Simulation summary

r2SCAN+rVV10 gives ZrHfSiGeO₈ in I4̄m2, #119 (remark: doubtful: it includes the strain energy of another functional's geometry) an excess enthalpy over a mechanical mixture of I4̄m2 HfZrSi₂O₈ and I4̄m2 HfZrGe₂O₈ of 8.323 meV per atom.